Simulation summary

| compound | system | theory | remark | ionization potential [eV] |
|---|---|---|---|---|
| Sb₂SeTe₂ | nanosheet, +0.5% biaxial strain in its plane | WC | doubtful | 4.9 |